Computed values

Q: What does PBEsol+DMFT at 600 K with a fixed double counting give for Ni₂GaSiS₄ [I4̄, tetragonal] (double counting: fixed, bands: pbesol, kelvin: 600)?
A: The spectral weight on magnetic ions normalised to the total at the poorer edge of the DMFT energy gap, assigned 0 if there is no gap or a broad band sets it is 0.00 %.

Task: estimate the r2SCAN+DMFT at 600 K with a fixed double counting result for Ni2Pd5Sn [P4/mmm] (double counting: fixed, bands: r2scan, kelvin: 600).
Answer: spectral weight on magnetic ions normalised to the total at the poorer edge of the DMFT energy gap, assigned 0 if there is no gap or a broad band sets it 0.00 %

Q: What does PBEsol+DMFT at 600 K give for Mg₂V₃S₅ [C2/c, monoclinic] (double counting: following, bands: pbesol, kelvin: 600)?
A: The spectral weight on magnetic ions normalised to the total at the poorer edge of the DMFT energy gap, assigned 0 if there is no gap or a broad band sets it is 84 %.

Task: estimate the PBEsol+DMFT at 600 K with a fixed double counting result for Co₂ZnSi [P6̄m2, hexagonal] (double counting: fixed, bands: pbesol, kelvin: 600).
Answer: spectral weight on magnetic ions normalised to the total at the poorer edge of the DMFT energy gap, assigned 0 if there is no gap or a broad band sets it 0.00 %